Simulation summary

Q: What does r²SCAN give for interstitial oxygen in amorphous gallium zinc oxide (Ga:Zn = 1:1) (site hosting a peroxide anion at net defect charge 0, cation–O distances 1.93 Å (Ga) and 2.02 Å (Zn) for one atom, 1.96 and 1.96 Å (both Zn) for the other, electron chemical potential at the CBM, ½O₂ reference state) (remark: a learned potential made the glass; not checked against measurements, and a related check on crystals missed; a single hole may be bound too weakly; one site in one model; may include the glass's own relaxation)?
A: The formation energy (charge -1) is 0.00 eV.

Task: estimate the HSE06 on r2SCAN geometries result for a Ga atom (bonded to 4 O; 3.80 Å from the defect) at an O vacancy holding two H (charge +2; as one H on metal and a hydroxyl; the missing O was bonded to 4 Zn; nearest metals Zn at 1.9 Å, Zn at 1.9 Å, Zn at 2.0 Å, Zn at 2.0 Å and Ga at 3.6 Å) in amorphous oxide with a metal composition of In:Ga:Zn = 5:1:6 (remark: such values missed their lab check; a learned potential made the glass).
Answer: quadrupole coupling C_Q of ⁷¹Ga -10.6 MHz

Q: What does DD-RSH-CAM give for Ir on the Ti site in PZT 50/50 [R3m] (remark: spin-orbit coupling matters here, and is left out; less sure for a partly filled d or f shell)?
A: The transition level above valence band (+2/+1) is 1.03 eV, the transition level below conduction band (+2/+1) is 3.39 eV, the transition level above valence band (+1/0) is 1.44 eV, the transition level below conduction band (+1/0) is 2.97 eV, the transition level above valence band (0/-1) is 1.84 eV and the transition level below conduction band (0/-1) is 2.58 eV.

Task: estimate the rev-vdW-DF2 result for the elementary step SiClF₂* → SiF₂* + Cl* on the Si-terminated (210) surface of HfSi (cell with b < c < a) (remark: this method missed its lab check).
Answer: activation barrier from the adsorbed reactant 0.08 eV

Q: What does BEEF-vdW on rev-vdW-DF2 geometries give for an ordered monolayer of the thiol C6HF5S (R-SH → RS* + H*, R = pentafluorophenyl, H* on a surface anion) on unmodified ZrO₂(1̄11) in the monoclinic phase (coverage 3.38 molecules nm⁻², 3 per surface cell) (remark: not checked against measurements)?
A: The reaction energy per molecule (from the uncoated surface and the gas, negative if favourable) is -1.07 eV.

Q: What does r²SCAN give for substitutional Ta at the Σ5(310)[001] symmetric tilt grain boundary in fcc Cu (boundary decorated with one Ta atom per 0.20 nm², elongated along its normal at 0 K with the cross-section held fixed, bicrystal cell of 40 sites, smallest width 3.6 Å, interboundary distance 12 Å)?
A: The mean lateral stress (at the highest normal stress, tension positive) is 14.5 GPa and the shear stress on the boundary plane (at the highest normal stress) is 0.0 GPa.

Q: What does binary-encounter-Bethe (BEB) theory on G0W0 levels//ωB97X-D3(BJ) give for gaseous SiF4(py) (name: tetrafluoro(pyridine)silicon) (remark: this method missed its lab check)?
A: The peak total electron-impact ionization cross section is 18.9 Å².

Q: What does r2SCAN on HSE06 geometries give for the Ga-F pair (Ga_Si–Fᵢ) in 4H-silicon carbide [P6₃mc] (4H polytype, charge -1, spin 1/2, on the hexagonal site of Si, about C1 symmetry, nucleus: F with 2 Si at 1.79 to 1.97 Å and 1 Ga at 1.95 Å, part of the defect, 2.25 Å from the atom with the most spin) (remark: this charge is never the stable one; in a test radical the isotropic part was over 25% off the all-electron value)?
A: The isotropic ¹⁹F hyperfine coupling a is 198 MHz and the axial ¹⁹F hyperfine coupling b (A∥ = a + 2b) is 110 MHz.